TiPt$_{2}$Al$_{4}$(0001) surface (space group R$\bar{3}$m, No. 166) (13.8-Å-thick slab) was studied in PBEsol, where its calculated band gap equals 0.0 eV.

Sn$_{2}$GeSe$_{3}$(11$\bar{2}$0) surface (space group P3m1, No. 156) (4.1-Å-thick slab) was studied in HSE06, where its calculated band gap equals 1.6 eV.

Within HISS, Mn$_{2}$Ge (space group Fmmm, No. 69) is found to have a calculated band gap of 0.0 eV.

Within HSE06, Y$_{3}$ZnGa$_{2}$(10$\bar{1}$0) surface (space group P$\bar{3}$m1, No. 164) (8.6-Å-thick slab) is found to have a calculated band gap of 0.0 eV.

Within HSEsol, Y$_{3}$Te$_{2}$S$_{2}$ (space group C2/m, No. 12) is found to have a calculated band gap of 0.0 eV.

Within r2SCAN, Sr3CaCu2Sb2 (space group P-4m2) is found to have a calculated band gap of 0.3 eV.

hexagonal Laves phase Be$_{2}$Re(10$\bar{1}$0) surface (11.3-Å-thick slab) was studied in r2SCAN, where its calculated band gap equals 0.0 eV.

ZnTe(11$\bar{2}$0) surface (space group P6$_{4}$22, No. 181) (7.1-Å-thick slab) was studied in PBEsol, where its calculated band gap equals 0.6 eV. Experimentally, bulk ZnTe (F-43m) has a band gap of 2.26 eV (298 K).

Zr$_{3}$S(100) surface (space group I$\bar{4}$, No. 82) (10.7-Å-thick slab) was studied in LDA, where its calculated band gap equals 0.0 eV.

Within HSE06, V$_{2}$WSi$_{6}$ (space group C222, No. 21) is found to have a calculated band gap of 0.0 eV.

Within LDA, La$_{2}$NiZnO$_{6}$(11$\bar{2}$0) surface (space group R$\bar{3}$, No. 148) (5.5-Å-thick slab) is found to have a calculated band gap of 0.2 eV.

Within LDA, In$_{3}$GaTe$_{3}$Se (space group P1, No. 1) is found to have a calculated band gap of 0.0 eV.

The (010) surface of Bi2InS4I (space group C2/m) (9.8 Å film) was studied in r2SCAN, where its calculated band gap equals 1.8 eV.

Nb$_{2}$V$_{2}$C$_{3}$(001) surface (space group C2/m, No. 12) (10.0-Å-thick slab) was studied in HSE03, where its calculated band gap equals 0.0 eV.

CaAsP$_{2}$ (space group P$\bar{1}$, No. 2) was studied in HISS, where its calculated band gap equals 0.7 eV.

Within HSEsol, Rh$_{2}$AgGa$_{2}$(100) surface (space group P4/mbm, No. 127) (10.6-Å-thick slab) is found to have a calculated band gap of 0.0 eV.